Sb$_{2}$S [Cmce, no. 64], at 6 GPa by LAK -> calculated band gap 0.00 eV
Mg$_{4}$Se$_{3}$Te [P3m1, no. 156] by SevenNet-0 (machine-learned potential) -> volume 28.7 Å³/atom
InAl$_{2}$N$_{3}$ [P6$_{3}$mc, no. 186], [1$\bar{1}$00]–[0001] shear strain: +2.25% by PBEsol -> energy relative to the unstrained cell 1.354 meV/atom, shear stress 1.595 GPa
Cs$_{2}$GeCl$_{3}$I$_{3}$ [R3m, no. 160], +0.75% strain applied along the [0001] axis by PBE -> energy relative to the unstrained cell 0.069 meV/atom, uniaxial stress, positive in tension 0.076 GPa
SrAu2O4 [I41/a] by r²SCAN (remark: doubtful) -> formation energy -1.28 eV/atom
fcc iridium by PBEsol -> lattice constant a 3.833 Å, density 22.66 g/cm³, mean distance to the nearest neighbour 2.711 Å [measured: a = 3.839 Å (fcc, synthetic), density = 22420 kg/m³ (at STP)]
TiAu$_{2}$ [I4/mmm, no. 139], biaxially strained by +1.6% in the (001) plane by MACE-MPA-0 (machine-learned potential) -> energy relative to the unstrained cell 7.324 meV/atom, mean in-plane stress, positive in tension 4.042 GPa
KRbBi$_{2}$F$_{8}$ [P2/m, no. 10] by PBEsol (remark: without LO-TO splitting) -> highest zone-center phonon 421 cm-1